crystal  symmetry  functional  energy relative to the C2/m ordering with 42% unlike pairs [meV per atom]
ordered Mg$_{0.75}$Zn$_{0.25}$O  Cmmm  MACE-MPA-0 (machine-learned potential)  -0.535